[PBEsol+SOC] Pd2B (space group I4/mcm): electronic DOS in a window of about ±0.2 eV centered on the Fermi energy = 0.389 states/eV per atom
[SOGGA] monoclinic Pd5 Ru1 (space group No. 12), -0.8% uniaxial strain along [100]: electronic DOS in a window of about ±0.2 eV centered on the Fermi energy = 1.568 states/eV per atom, strain energy = 0.728 meV per atom, stress along the uniaxial loading direction (positive for tension) = -2.062 GPa
[HSE06 hybrid DFT] tetragonal Ir2 Si2 Zr1 (space group No. 139): electronic DOS in a window of about ±0.2 eV centered on the Fermi energy = 0.257 states/eV per atom
[r2SCAN+D3(BJ)] monoclinic S6 Sn1 Ta1 Zr1 (space group No. 8), +1% biaxial strain in the (001) plane: electronic DOS in a window of about ±0.2 eV centered on the Fermi energy = 0.263 states/eV per atom, strain energy = 1.051 meV per atom, average in-plane stress (tensile positive) = 0.800 GPa
[DFT-LDA] rutile WO2, at 4.5 GPa: electronic DOS in a window of about ±0.2 eV centered on the Fermi energy = 0.269 states/eV per atom
[r2SCAN meta-GGA] orthorhombic Bi1 Sb3 Zr2 (space group No. 42): electronic DOS in a window of about ±0.2 eV centered on the Fermi energy = 0.197 states/eV per atom
[r2SCAN meta-GGA] tetragonal Ge2 La1 Ni1 Ru1 (space group No. 129): electronic DOS in a window of about ±0.2 eV centered on the Fermi energy = 0.520 states/eV per atom
[vdW-DF-C09] trigonal Al2 Mo1 Ti3 (space group No. 164), +1.5% uniaxial strain along [0001] (remark: doubtful: the average over energy may be far from the value at the Fermi level itself, and can even change the other way): electronic DOS in a window of about ±0.2 eV centered on the Fermi energy = 0.469 states/eV per atom
[DFT (PBEsol)] hexagonal Au3 Co2 Ti3 (space group No. 189): electronic DOS in a window of about ±0.2 eV centered on the Fermi energy = 0.760 states/eV per atom
[HSE06 hybrid DFT] monoclinic P1 Sn1 Te3 (space group No. 11), on the lattice of SnAsTe3: electronic DOS in a window of about ±0.2 eV centered on the Fermi energy = 0.357 states/eV per atom
[r2SCAN meta-GGA] monoclinic Mo3 Ru1 (space group No. 11): electronic DOS in a window of about ±0.2 eV centered on the Fermi energy = 0.855 states/eV per atom
[r2SCAN meta-GGA] tetragonal Co1 Ga1 Ni1 Pt1 (space group No. 129): electronic DOS in a window of about ±0.2 eV centered on the Fermi energy = 0.690 states/eV per atom, spin polarization around the Fermi energy = -67.72 %, max. atomic spin moment m_s = 1.560 Bohr magnetons
[HSE06 hybrid DFT] tetragonal Al4 Ni5 W1 (space group No. 123), on the lattice of WIr5Al4: electronic DOS in a window of about ±0.2 eV centered on the Fermi energy = 0.457 states/eV per atom
[vdW-DF-C09] tetragonal Te4 Zr5 (space group No. 87): electronic DOS in a window of about ±0.2 eV centered on the Fermi energy = 0.627 states/eV per atom
[DFT-LDA] rhombohedral Al5 Co2 Ir1 Ni2 (space group No. 160): electronic DOS in a window of about ±0.2 eV centered on the Fermi energy = 0.688 states/eV per atom, spin polarization around the Fermi energy = -5.24 %, max. atomic spin moment m_s = 0.166 Bohr magnetons
[r2SCAN meta-GGA] tetragonal Sn1 Ta1 Ti2 (space group No. 131), +1% biaxial strain in the (001) plane: electronic DOS in a window of about ±0.2 eV centered on the Fermi energy = 1.565 states/eV per atom, strain energy = 3.112 meV per atom, average in-plane stress (tensile positive) = 2.576 GPa